{"compound": "HgCd3S2Se2(010)", "space_group": "Cm, no. 8", "system": "4.3-Å-thick slab", "method": "GGA-PBE", "average nearest-neighbor distance ⟨dNN⟩ [Å]": 2.520, "film thickness measured between the outermost atomic centers [Å]": 2.918, "separation of the closest pair of atoms [Å]": 2.477}
{"compound": "PbSnPCl", "space_group": "P2/m, no. 10", "method": "GGA-PBEsol", "mass density [g/cm^3]": 6.257, "average nearest-neighbor distance ⟨dNN⟩ [Å]": 2.871, "unit-cell parameter a [Å]": 7.128, "cell parameter along the b axis [Å]": 4.143, "lattice parameter c [Å]": 7.448, "∠(a, c) of the conventional cell [degrees]": 108.8}